rhombohedral ordered ZnSn0.5Ge0.5O3 [R3], ε_biax = +3% in the (10-10) plane, all other strains zero by GGA-PBE -> mean biaxial stress (tension positive) 10.54 GPa
Cd2SnZnO4 [Pm], +2.4% biaxial strain in the (001) plane, other dimensions held by r2SCAN+D3(BJ) -> mean biaxial stress (tension positive) 5.193 GPa
Co2PtPd [Pmmm], +1.5% biaxial strain in the (001) plane by PET-OMat-S (machine-learned potential) -> mean biaxial stress (tension positive) 5.095 GPa
rhombohedral PbSi5N8 [R-3m], under biaxial strain of -1.5% in the (0001) plane by GGA-PBE -> mean biaxial stress (tension positive) -9.634 GPa
cubic perovskite SrNbO3 [Pm-3m], +2.4% biaxial strain in the (001) plane by GGA-PBEsol -> mean biaxial stress (tension positive) 8.422 GPa
monoclinic ordered Ge1.5Si1.5N4 [C2], under biaxial strain of +2.4% in the (010) plane by GGA-PBE -> mean biaxial stress (tension positive) 7.509 GPa
NiCu [I41/amd], +1.5% biaxial strain in the (001) plane by GGA-PBE (remark: doubtful) -> mean biaxial stress (tension positive) 1.871 GPa